Compound & Functional & Remark & Result \\
\hline
one F atom on free-standing monolayer 1H-WS2 with one S vacancy in the upper face & r2SCAN+rVV10 & r2SCAN+rVV10 missed the one such barrier measured; bonds of the sheet break open; the atom probably desorbs more easily than it passes & penetration barrier from the upper side, relative to the initially adsorbed state 6.16 eV; E_b (from below, from the landing site) 3.55 eV \\
single Sr atom on freestanding 1T-PtSe₂ monolayer with two Se vacancies at nearest sites on opposite faces & rev-vdW-DF2 on r2SCAN+rVV10 geometries & not checked against measurements; leaving the opening costs more & energy barrier for passing through the monolayer from the landing site 1.60 eV \\
one N atom on free-standing graphene with a divacancy whose 4 rim atoms are replaced by O & RPBE-D3(0) on r2SCAN+rVV10 geometries & r2SCAN+rVV10 missed the one such barrier measured; bonds of the sheet break open; partly strain, at r2SCAN+rVV10's lattice constant & energy barrier for passing through the sheet from the landing site 1.70 eV; E(TS) − E(sheet) − E(free atom) for passage through the sheet -0.69 eV; transition-state energy for crossing the sheet vs. ½ N₂ 4.34 eV; TS energy for passing through the layer relative to the pristine-layer adatom -0.03 eV \\
one phosphorus atom on suspended defect-free monolayer 1H-WSe₂ & rev-vdW-DF2 on r2SCAN+rVV10 geometries & r2SCAN+rVV10 missed the one such barrier measured; bonds of the sheet break open; a trap on the path costs more to leave; the atom probably desorbs more easily than it passes; partly strain, at r2SCAN+rVV10's lattice constant & energy barrier for passing through the sheet from the landing site 1.93 eV \\
lone titanium (Ti) atom on free-standing pristine monolayer 1H-WSe₂, lattice stretched 4% in both in-plane directions & HSE06+rVV10 on r2SCAN+rVV10 geometries & not checked against measurements; may not be converged; a trap on the path costs more to leave; assumes that the spin changes freely & energy barrier for passing through the monolayer from the landing site 0.48 eV \\
one Si atom on free-standing graphene with a single C vacancy whose 3 rim atoms are replaced by N & RPBE-D3(0) on r2SCAN+rVV10 geometries & r2SCAN+rVV10 missed the one such barrier measured; only between two bound sites, not for getting free; leaving the opening costs more; partly strain, at r2SCAN+rVV10's lattice constant & energy barrier for passing through the sheet from the landing site 3.77 eV \\
one Cd atom on free-standing monolayer h-BN with a four-atom hole (one N and its three neighbours) whose 6 rim atoms are replaced by O & r2SCAN+rVV10 & not checked against measurements & energy barrier for passing through the monolayer from the landing site 1.76 eV \\
one Zr atom on free-standing monolayer 1H-WS2 with O in place of one S of the upper face & r2SCAN+rVV10 & not checked against measurements; assumes that the spin changes freely & out-of-plane diffusion barrier across the sheet from the top side, from the landing site 3.81 eV; permeation barrier through the sheet from the lower side, relative to the adsorption site where the atom lands 2.69 eV \\
single Cs atom on free-standing monolayer 1H-MoTe₂ with one Te of the top layer substituted by O & RPBE on r2SCAN+rVV10 geometries & not checked against measurements & out-of-plane diffusion barrier across the sheet from the top side, from the landing site 6.88 eV; permeation barrier through the sheet from the lower side, relative to the adsorption site where the atom lands 6.44 eV \\
one fluorine atom on suspended defect-free monolayer 1H-MoS₂ & RPBE-D3(0) on r2SCAN+rVV10 geometries & r2SCAN+rVV10 missed the one such barrier measured; bonds of the sheet break open; the atom probably desorbs more easily than it passes; partly strain, at r2SCAN+rVV10's lattice constant & energy barrier for passing through the sheet from the landing site 3.52 eV \\
one Sc atom on a free-standing 1H-WSe₂ sheet missing one complete WSe_6 trigonal prism & r2SCAN+rVV10 & not checked against measurements; the empty opening is metastable; leaving the opening costs more & energy barrier for passing through the monolayer from the landing site 0.02 eV; out-of-plane migration barrier through the layer, starting at the deepest site 0.20 eV \\